At the harmonic transition-state theory on r2SCAN+rVV10//rev-vdW-DF2 level, the reaction CH3C(CH)CC(CH2)CH3* → CH3C(CH)CC(CH)CH3* + H* on Ru(10-11) (remark: the same calculation in rev-vdW-DF2 missed its lab check on barriers) shows a log10(kf/s⁻¹) at 200 °C of 9.6, a log10(kf/s⁻¹) at 300 °C of 10.3, a log10(kf/s⁻¹) at 400 °C of 10.8 and a log10(k_rev/s⁻¹) at 300 °C, per site at unit coverages of 5.2. According to harmonic transition-state theory on RPBE//rev-vdW-DF2, the elementary step *CH + *O → *C + *OH over Mo(111) has a log₁₀(k1/s⁻¹), forward step, per site with θ = 1 for each adsorbed reactant, T = 200 °C of 6.3, a log₁₀(k1/s⁻¹), forward step, per site with θ = 1 for each adsorbed reactant, T = 300 °C of 7.4, a log₁₀(k1/s⁻¹), forward step, per site with θ = 1 for each adsorbed reactant, T = 400 °C of 8.3 and a log10(k_rev/s⁻¹) at 300 °C, per site at unit coverages of 10.9. According to harmonic transition-state theory on rev-vdW-DF2, SiIOCH3(ads) → CH3O(ads) + SiI(ads) on NbSi2(10-12) with Si termination (remark: this method missed its lab check on barriers; the surface itself rearranges; the barrier may be too low, as DFT didn't follow the whole path) has a log10(kf/s⁻¹) at 200 °C of 12.5, a log10(kf/s⁻¹) at 300 °C of 12.5 and a log10(kf/s⁻¹) at 400 °C of 12.6. According to harmonic transition-state theory on rev-vdW-DF2, the reaction cyclo[CCHCHCHCH]* → CHCHCHCHC* on Al/Ir-terminated IrAl(110) (remark: this method missed its lab check on barriers) has a log10(kf/s⁻¹) at 200 °C of 4.3, a log10(kf/s⁻¹) at 300 °C of 5.8, a log10(kf/s⁻¹) at 400 °C of 6.8 and a log10(k_−1/s⁻¹), reverse step, T = 300 °C of 8.1. At the harmonic transition-state theory on RPBE//rev-vdW-DF2 level, the loss of one H atom from adsorbed CHCHCHCHCHCHCHCH to the Cu(111) surface, leaving CHCHCHCHCHCHCCH* and H* shows a log10(kf/s⁻¹) at 200 °C of -1.8, a log10(kf/s⁻¹) at 300 °C of 0.9, a log10(kf/s⁻¹) at 400 °C of 2.8 and a log10(k_rev/s⁻¹) at 300 °C, per site at unit coverages of 3.9. According to harmonic transition-state theory on optB88-vdW//rev-vdW-DF2, the reaction chain-C6* → 2 CCC* on Al-terminated γ-TiAl(110) (chain-C6: a chain of bare carbon atoms) (remark: the same calculation in rev-vdW-DF2 missed its lab check on barriers) has a log10(kf/s⁻¹) at 200 °C of -0.5, a log10(kf/s⁻¹) at 300 °C of 2.0, a log10(kf/s⁻¹) at 400 °C of 3.8 and a log10(k_rev/s⁻¹) at 300 °C, per site at unit coverages of -2.8. At the harmonic transition-state theory on r2SCAN+rVV10//rev-vdW-DF2 level, the C2H4* + O* → CH2CH* + OH* step on the (110) surface of W (remark: the same calculation in rev-vdW-DF2 missed its lab check on barriers) shows a log₁₀(k1/s⁻¹), forward step, per site with θ = 1 for each adsorbed reactant, T = 200 °C of -2.2, a log₁₀(k1/s⁻¹), forward step, per site with θ = 1 for each adsorbed reactant, T = 300 °C of 0.5, a log₁₀(k1/s⁻¹), forward step, per site with θ = 1 for each adsorbed reactant, T = 400 °C of 2.4 and a log10(k_rev/s⁻¹) at 300 °C, per site at unit coverages of 6.0. According to harmonic transition-state theory on optB88-vdW//rev-vdW-DF2, MoF5* + Si* → MoF4* + SiF* on Si-terminated tetragonal MoSi2(112) (remark: the same calculation in rev-vdW-DF2 missed its lab check on barriers; further bonds break past the saddle) has a log₁₀(k1/s⁻¹), forward step, per site with θ = 1 for each adsorbed reactant, T = 200 °C of 7.3, a log₁₀(k1/s⁻¹), forward step, per site with θ = 1 for each adsorbed reactant, T = 300 °C of 8.3 and a log₁₀(k1/s⁻¹), forward step, per site with θ = 1 for each adsorbed reactant, T = 400 °C of 9.1.